First-principles data

According to PET-OMat-S (machine-learned potential), α-dimagnesium tricarbide (biaxially strained by +2% in the (001) plane) has an energy relative to the unstrained cell of 6.419 meV/atom and a mean in-plane stress, positive in tension of 4.006 GPa. At the DD-PBE0 level, C$_7$H$_5$P [Pc] shows a calculated smallest direct gap of 5.449 eV. At the HISS level, ScMnGe [I4/mmm] shows a density of states within about 0.2 eV of the Fermi level of 0.252 states/eV per atom, a spin polarisation near the Fermi level of 6.23 %, a largest spin moment on one atom of 4.483 μB and an energy relative to the P-62m structure of 9.13 meV/atom. According to B3PW91, K$_2$Au$_2$TiSe$_4$ [C222] (at the lattice parameters of K$_2$Ag$_2$TiSe$_4$) has an onset of strong absorption (10 per μm) of 2.903 eV, a reflectance at 589 nm of 21.18 %, a refractive index at 589 nm of 2.705, an extinction coefficient at 589 nm of 0.000, a refractive index at 193 nm of 1.996 and an extinction coefficient at 193 nm of 1.222. At the r²SCAN level, Mg$_2$AgAlTe$_4$ [I$\bar{4}$2m] (biaxially strained by -1.5% in the (100) plane) shows a volume of 32 Å³ per atom. According to HSE06, LiLa$_2$RuO$_6$ [C2/m] (biaxially strained by -2.4% in the (001) plane) has a lattice constant a of 9.401 Å, a lattice constant b of 5.350 Å, a lattice constant c of 5.633 Å, a density of 6.848 g/cm³, a mean distance to the nearest neighbour of 2.026 Å and a shortest distance from La to its first shell of neighbours of 2.377 Å. According to r²SCAN, Ir$_3$Cd$_7$ [Im$\bar{3}$m] (biaxially strained by -1.5% in the (111) plane) has a volume of 21 Å³ per atom. According to PBEsol+DMFT, V$_5$TaSiC$_3$ [P3m1] has a largest lasting moment of a d shell in the paramagnet of 0.608 μB, a largest instantaneous moment of a d shell of 1.980 μB and a mass enhancement of the quasiparticles of 1.409.